DFT results

Q: What does optB88-vdW//r2SCAN+rVV10 give for the reaction O-[C2H6ClSi]* + HfCl4 → O-HfCl3* + [C2H6ClSi]Cl at a full inhibitor layer of dichlorodimethylsilane (bound by SiMe2Cl2 + H* → SiC2H6Cl* + HCl; 2.8 per nm²), less one molecule per cell, on a-SiO2 slab with 4.1 surface OH per nm² (1.45 nm² cell) (remark: not checked against measurements; one patch of a glass that a learned potential made; the slab has a lower form)?
A: The TS energy relative to separated reactants is 1.13 eV, the activation barrier relative to the adsorbed state is 2.10 eV, the reaction energy with the products still adsorbed, referenced to the separated reactants is -0.09 eV and the reaction energy including product desorption, relative to the separated reactants is -0.04 eV.

Q: What does r2SCAN+rVV10 give for the reaction Ru(tmm)(CO)3 → Ru(tmm)(CO)2* + CO* (Ru(tmm)(CO)3 = tricarbonyl(trimethylenemethane)ruthenium) at a full inhibitor layer of hexanethiol (bound by HexSH → C6H13S* + ½ H2; 5.7 per nm²) on bare Ru(0001) (1.57 nm² cell) (remark: not checked against measurements; a higher saddle may lie on the way; a spectator ligand has slipped on or left its metal; the inhibitors move aside, over an unknown barrier)?
A: The TS energy relative to separated reactants is 1.82 eV, the activation barrier relative to the adsorbed state is 2.13 eV and the ΔE‡ shift of the TS level by the inhibitor (inhibited − uninhibited, best site on each) is 5.75 eV.

Q: What does optB88-vdW//r2SCAN+rVV10 give for the reaction Mo(CO)6 → MoC6O6(NH2)* (in which the surface's Si-N bond parts, with what it took from the surface in brackets) at a full inhibitor layer of 2,2,6,6-tetramethyl-3,5-heptanedione (enol) (bound by Hthd + NH2* → C11H19O2* + NH3; 1.7 per nm²) on amorphous Si3N4 with 4.3 NH2 and 4.3 NH per nm² (1.16 nm² cell) (remark: not checked against measurements; from a constrained structure, not a true saddle; its edge-sharing tetrahedra may be unusually reactive; one patch of a glass that a learned potential made; the slab has a lower form)?
A: The TS energy relative to separated reactants is 4.13 eV, the activation barrier relative to the adsorbed state is 4.73 eV and the ΔE‡ shift of the TS level by the inhibitor (inhibited − uninhibited, best site on each) is 3.23 eV.

Task: estimate the ωB97M-V//r2SCAN+rVV10 result for the reaction O-H* + MoO2Cl2 → O-MoO2Cl* + HCl at a full inhibitor layer of butyl(dimethylamino)dimethylsilane (bound by SiMe2(nBu)(NMe2) + H* → SiC6H15* + C2H7N; 2.7 per nm²) on a-Al2O3 slab with 7.2 surface OH per nm² (1.11 nm² cell) (remark: not checked against measurements; one patch of a glass that a learned potential made; the slab has a lower form).
Answer: TS energy relative to separated reactants 1.04 eV, activation barrier relative to the adsorbed state 1.53 eV, reaction energy with the products still adsorbed, referenced to the separated reactants 0.76 eV and reaction energy including product desorption, relative to the separated reactants 0.57 eV

Task: estimate the optB88-vdW//r2SCAN+rVV10 result for the reaction Hf(NMe2)4 → C8H23HfN4* + H* (by C-H scission; Hf(NMe2)4 = tetrakis(dimethylamido)hafnium) at a full inhibitor layer of HCOOH (bound by HCOOH → CHO2* + ½ H2; 6.7 per nm²), less one molecule per cell, on Cu(111) (clean surface) (1.48 nm² cell) (remark: not checked against measurements; an unconfirmed saddle; the inhibitors move aside, over an unknown barrier).
Answer: TS energy relative to separated reactants -1.38 eV and activation barrier relative to the adsorbed state 0.40 eV

Task: estimate the HSE06-D3(BJ)//r2SCAN+rVV10 result for the reaction O-H* + MoOCl4 → O-MoOCl3* + HCl on a-Ta2O5 slab with 4.7 surface OH per nm² (1.27 nm² cell) (remark: r2SCAN+rVV10 missed its lab check on barriers; a lower path may exist; a proton moves first, over the path's highest saddle; one patch of a glass that a learned potential made; other bonds change too; the slab has a lower form).
Answer: transition-state energy (relative to the separated reactants, after a proton's move) -1.59 eV

Task: estimate the r2SCAN+rVV10 result for the reaction Zr(NMe2)4 → C8H23N4Zr* + H* (by C-H scission; Zr(NMe2)4 = tetrakis(dimethylamido)zirconium) at a full inhibitor layer of aniline (bound by aniline → C6H6N* + ½ H2; 2.0 per nm²) on W(110) (clean surface) (1.48 nm² cell) (remark: not checked against measurements).
Answer: TS energy relative to separated reactants -0.51 eV, ΔE‡ shift of the TS level by the inhibitor (inhibited − uninhibited, best site on each) 3.27 eV and reaction energy with the products still adsorbed, referenced to the separated reactants -1.49 eV

Q: What does optB88-vdW//r2SCAN+rVV10 give for the reaction Mo(MeCp)(CO)2(NO) → O* + C8H7MoNO2* (Mo(MeCp)(CO)2(NO) = dicarbonyl(methylcyclopentadienyl)(nitrosyl)molybdenum) at a full inhibitor layer of butanethiol (bound by BuSH → C4H9S* + ½ H2; 5.6 per nm²) on bare TiN(100) (1.78 nm² cell) (remark: not checked against measurements; a structure isn't fully relaxed; the inhibitors move aside, over an unknown barrier; the reference layer relaxed to a lower form; the top may be a constrained point on the way into the layer)?
A: The TS energy relative to separated reactants is 5.51 eV and the ΔE‡ shift of the TS level by the inhibitor (inhibited − uninhibited, best site on each) is 7.62 eV.